Calculated properties

## the reaction Ta(NH3)F5* → Ta(NH2)(HF)F4* on N-terminated ε-TaN(10-11)
rev-vdW-DF2 results
remark: this method missed its lab check; the barrier may be far too high, as the path may not begin at the reactant's lowest pose; only an estimate, as no saddle converged
E$_{TS}$ − E$_{IS}$, with the adsorbed reactant as initial state: 2.50 eV

## the reaction SiI2(CH3)2* → SiI2CH3* + CH3* on Mo(110)
optB88-vdW//rev-vdW-DF2 results
remark: the same calculation in rev-vdW-DF2 missed its lab check; the path may rise further; it probably has a faster way to split; only an estimate, as no saddle converged; further bonds break past the saddle
E$_{TS}$ − E$_{IS}$, with the adsorbed reactant as initial state: 0.34 eV
transition-state energy referenced to the vapour-phase reactant: -1.17 eV

## *TiH(NH$_{2}$) → *Ti(NH$_{2}$) + *H on the N/Ti-terminated TiN(100) facet
RPBE//rev-vdW-DF2 results
E$_{TS}$ − E$_{IS}$, with the adsorbed reactant as initial state: 1.73 eV

## reaction cyclo[C(C)CCC(CC)CHCH]* → cyclo[C(C)CCC(C)CHCH]* + C* on Ru(10-15)
r2SCAN+rVV10//rev-vdW-DF2 results
remark: the same calculation in rev-vdW-DF2 missed its lab check
E$_{TS}$ − E$_{IS}$, with the adsorbed reactant as initial state: 1.73 eV